compound	case	method	remark	¹⁷⁷Hf HFC principal value Aii (lowest in magnitude) [MHz]	intermediate-magnitude principal value of the ¹⁷⁷Hf hyperfine tensor [MHz]	¹⁷⁷Hf principal hyperfine coupling constant (largest in magnitude) [MHz]
monoclinic HfO2	complex formed by the O self-interstitial and Zr substituting for Hf, charge -1, spin 1/2, about C1 symmetry, nucleus: Hf with 8 O at 2.06 to 2.31 Å, 2.1 Å from the atom with the most spin	HSE	this charge is never the stable one; the isotropic part lacks core polarization	-25.8	-26.3	-27.8